DFT results

titanium tungsten boride TiWB$_{2}$ (Pmc2$_{1}$), (010) surface plane, t$_{film}$ = 9.0 Å / HSE (remark: doubtful: it includes the strain energy of another functional's geometry) / specific surface energy 4.38 J/m²
BaPtGa3 (C2/c), Cd substituting for Ga (5-fold site), 1 in 18 / r²SCAN / unit cell dimension a 6.528 Å / unit cell dimension b 10.62 Å / unit-cell edge length c 6.347 Å / doped-site bond distance d$_{avg}$, averaged over the 5 nearest neighbours 2.827 Å / change in average atomic volume 1.683 %
LaZn2As2 (P-3m1) / SevenNet-0 (machine-learned potential) (remark: without LO-TO splitting) / top zone-centre optical mode 181 1/cm
Sr$_{2}$PtPd$_{3}$Ga$_{4}$ intermetallic (P$\bar{4}$m2), gallium-site lead (site 1 of 3), site fraction 1/16 / PET-OMAD-S (machine-learned potential) / substitutional energy 0.77 eV
CoCu6Al (P4/mmm) / HSE / electronic DOS in a window of about ±0.4 eV centered on the Fermi energy 0.258 states/eV per atom / largest local spin magnetic moment μ$_{spin}$ 2.009 μB
calcium copper zinc germanide Ca$_{2}$Cu$_{3}$ZnGe$_{4}$ (P$\bar{4}$m2), neutral native calcium interstitial, 30-atom supercell, elemental reference states / PET-OMat-S (machine-learned potential) / energy of formation 2.59 eV
LaYIn$_{6}$ intermetallic (P4/mmm), indium-site zinc (next to 8 In, 2 La and 2 Y), site fraction 1/24 / r²SCAN / substitutional energy 0.52 eV
platinum germanide Pt$_{2}$Ge (P31m), platinum-site gold (11-fold site), site fraction 1/18 / BLYP (remark: doubtful: it includes the strain energy of another functional's geometry) / substitutional energy 0.42 eV
MnCo$_{3}$PtNi$_{3}$ intermetallic (Pmm2), platinum-site gallium, site fraction 1/4 / GGA-PBEsol / unit cell dimension a 3.511 Å / unit cell dimension b 3.562 Å / unit-cell edge length c 7.125 Å / doped-site bond distance d$_{avg}$, averaged over the 12 nearest neighbours 2.508 Å / change in average atomic volume -0.928 %
SrPd$_{4}$In intermetallic (F$\bar{4}$3m) / BEEF-vdW / electronic DOS in a window of about ±0.4 eV centered on the Fermi energy 0.462 states/eV per atom
strontium calcium sulfide Sr$_{3}$CaS$_{4}$ (P4/mmm) / MACE-MPA-0 (machine-learned potential) / minimum optical phonon frequency ω$_{min}$ at the Γ point (imaginary modes negative) 61.71 1/cm
orthorhombic BaCu$_{2}$S$_{2}$, (001) surface plane, t$_{film}$ = 5.1 Å / HSE / CBM depth below vacuum 2.70 eV
Co$_{4}$Al$_{2}$Si$_{3}$Ge (Cm) / r²SCAN / mean separation ⟨d⟩ between silicon and its 11 closest neighbors 2.558 Å / mean separation ⟨d⟩ between germanium and its 11 closest neighbors 2.587 Å
Rb2IrO2F4 (C2/m) / GGA-PBEsol (remark: without LO-TO splitting) / top zone-centre optical mode 842 1/cm
Sr$_{3}$Ag$_{2}$Fe$_{2}$O$_{5}$S$_{2}$ (I4/mmm) / PBEsol+DMFT (remark: not the ground state) / maximum dynamically screened moment of a d shell in the paramagnetic state 4.634 μB / largest instantaneous d-shell magnetic moment 4.668 μB
V4C2Si (Cmcm), Ge substituting for Si, 1 in 6 / GGA-PBEsol / electronic DOS in a window of about ±0.4 eV centered on the Fermi energy 0.600 states/eV per atom
chromium boride CrB$_{4}$ (Pnnm), (001) surface plane, t$_{film}$ = 5.7 Å / GGA-PBEsol / WF 4.77 eV
calcium aluminum oxide Ca$_{2}$Al$_{2}$O$_{5}$ (Ima2), aluminum-site ruthenium (4-fold site), site fraction 1/8 / r²SCAN / theoretical widest band gap in the vicinity of the Fermi level 1.531 eV / theoretical E$_{gap}$ (HOMO-LUMO) 1.400 eV
Mg$_{8}$AuAl$_{2}$ intermetallic (Immm), neutral gold vacancy, supercell size: 44 atoms / vdW-DF-cx / electronic DOS in a window of about ±0.4 eV centered on the Fermi energy 0.357 states/eV per atom
Ni$_{4}$Al intermetallic (C2/m) / BLYP / electronic DOS in a window of about ±0.4 eV centered on the Fermi energy 1.279 states/eV per atom
hexagonal VWTa2S8 (P-6m2, no. 187), bromine replacing sulfur (site 4 of 4), 1 of 24 replaced / r2SCAN+D3(BJ) / unit cell dimension a 3.257 Å / unit-cell edge length c 24.27 Å / doped-site bond distance d$_{avg}$, averaged over the 3 nearest neighbours 2.626 Å / change in average atomic volume -0.368 %
BiSb$_{5}$Se$_{6}$Te$_{3}$ (Cm), freestanding sheet, 1 layer thick / r2SCAN+D3(BJ) / E$_{vac}$ − E$_{VBM}$ 5.62 eV
CdZn$_{5}$S$_{3}$Se$_{3}$ (R3) / HSE / theoretical widest band gap in the vicinity of the Fermi level 2.317 eV / theoretical E$_{gap}$ (HOMO-LUMO) 2.317 eV
IrCuO4 (I41md), (110) surface, 8.8 Å film / HSE (remark: doubtful: it includes the strain energy of another functional's geometry) / specific surface energy 1.00 J/m²